{"compound": "Zn₂NbTi", "space_group": "P4/mmm, tetragonal", "method": "r²SCAN", "formation energy [eV/atom]": -0.2}
{"compound": "AlCuTa", "space_group": "Imma, orthorhombic", "method": "RPA@r2SCAN", "formation energy [eV/atom]": -0.3}